When Sr2Ag3Au (Cm) is calculated with r2SCAN, the formation energy is -0.43 eV/atom.

We ran r2SCAN on CuAg2Au (P4mm) and found that its atomic volume is 15.9 Å^3/atom.

We ran r2SCAN on Y3ScAg4 (P4/mmm) and found that its interband imaginary permittivity ε″ at 0.5 eV is 69, its interband imaginary permittivity ε″ at 0.75 eV is 52, its interband imaginary permittivity ε″ at 1 eV is 18, its interband imaginary permittivity ε″ at 1.25 eV is 8.8, its interband imaginary permittivity ε″ at 1.5 eV is 7.2 and its interband imaginary permittivity ε″ at 2 eV is 6.0.

When GaOF (Fddd) is calculated with r2SCAN, the average Ga Bader charge is 2.08 e, the average O Bader charge is -1.29 e and the average F Bader charge is -0.79 e.